DFT results

Crystal & Case & Theory & Result \\
\hline
second saddle point along the reaction coordinate for Al–Sb cleavage by OH⁻ in water (AlSb modeled as an Al(OH)$_2$(H$_2$O)-SbH$_2$ cluster) & 3 further explicit waters, etchant at 1 mol/L, hydrolysis; at this point: H transfer & B3LYP-D4/C-PCM & interatomic distance r(Al-Sb) for the bond to the departing group 4.291 Å; modulus of the imaginary frequency ω$_i$ 1292 cm⁻¹ \\
first saddle point on the reaction path for Al–Sb bond rupture by HCl in water-solvated Al(OH)$_2$(H$_2$O)-SbH$_2$ (cluster model for AlSb) & 3 further explicit waters, etchant at 1 mol/L, its parts already together, a path on which the metal first binds the new group; at this point: Al-Cl forms & B3LYP-D4/C-PCM & interatomic distance r(Al-Sb) for the bond to the departing group 2.648 Å; modulus of the imaginary frequency ω$_i$ 64 cm⁻¹; aluminum–chlorine separation along the forming bond 3.011 Å; ∠(incoming group···central atom–leaving group) 84 ° \\
Al(OH)$_2$(H$_2$O)-SbH$_2$(aq) & before any attack on the bond shown by the dash & B3LYP-D4/C-PCM & interatomic distance r(Al-Sb) for the bond to the departing group 2.670 Å \\